Calculated properties

PBEsol on HSE06 geometries gives the B_Si-v_Si complex in c-Si (charge -1, spin 1, about C3v symmetry, nucleus: Si with 4 Si at 2.36 to 2.37 Å, 2.37 Å from the atom with the most spin, mean of 6 alike) (remark: the isotropic part lacks core polarization) a ²⁹Si isotropic hyperfine coupling constant of -8.70 MHz and a ²⁹Si anisotropic hyperfine parameter b (with A∥ = a + 2b) of -2.22 MHz.